Formula, Space group, Case, Method, Smallest-magnitude principal value of the ¹⁴N hyperfine tensor [MHz], Principal component of A(¹⁴N) with the second-largest magnitude [MHz], Largest-magnitude principal value of the ¹⁴N hyperfine tensor [MHz], Core polarisation term of the ¹⁴N isotropic HFCC [MHz]
2H-AlN, -, "V(N)-Mg(Al) complex, charge -1, spin 1/2, about Cs symmetry, nucleus: N with 3 Al at 1.85 Å and 1 Mg at 2.07 Å, 4.87 Å from the atom with the most spin", DFT-HSE06, 3.26, 3.31, 4.25, -0.16
wurtzite GaN, P63mc, "Ge on Ga's site next to interstitial N, charge +1, spin 1/2, about C1 symmetry, nucleus: N with 1 N at 1.33 Å, 1 Ge at 1.80 Å and 1 Ga at 1.91 Å, part of the defect, 1.33 Å from the atom with the most spin", DFT-HSE06, -6.58, -7.09, 39.8, -14.9
h-BN, P6_3/mmc, "O(N)-Al(B) complex, at the measured lattice, charge 0, spin 1/2, about Cs symmetry, nucleus: N with 2 B at 1.40 to 1.42 Å and 1 Al at 1.78 Å, 3.66 Å from the atom with the most spin, mean of 2 alike", DFT-HSE06, 2.21, 2.22, 3.58, -0.23